Calculated properties

According to OFR2, a neutral Ca monovacancy in CaCoNiSi₂ (calcium cobalt nickel silicide) [I4̄m2, #119] (25-atom cell, from the pure elements) (remark: doubtful: it includes the strain energy of another functional's geometry) has a formation energy E_f of 3.44 eV.